DFT results

Formula & Symmetry & Functional & Result \\
\hline
HfAs8O18 & #15 & HSE & computed band gap 5.15 eV \\
Sc4Ni2Cu3 & #164 & r²SCAN & permittivity at 633 nm (ε1) -4.7; permittivity at 633 nm (ε2) 12 \\
Cs2(N3)Br & #127 & HSE & computed least direct gap 5.27 eV; computed band gap with spin-orbit coupling 5.27 eV \\
MgFe3(P2O7)2 & #14 & r2SCAN+U & magnetisation 0.19 T \\
Pd3VTe4 & #215 & r2SCAN+rVV10 & site moments (Pd) 0.05 μB; site moments (V) 1.39 μB \\
TiGe2 & #180 & r²SCAN & energy of formation -0.38 eV/atom \\
Sc3Zr & #44 & r²SCAN & site moments (Zr) -0.08 μB \\
Sn3SbAs2 & Fmm2 & r2SCAN+rVV10 & unscreened plasma energy of free electrons 6.52 eV; least unscreened plasma energy over polarisations 2.77 eV; lowest plasmon 15.38 eV; sunlight absorbed by an opaque piece 35 %; daylight through a 10 nm film 13 %; width of hyperbolic range 0.44 eV \\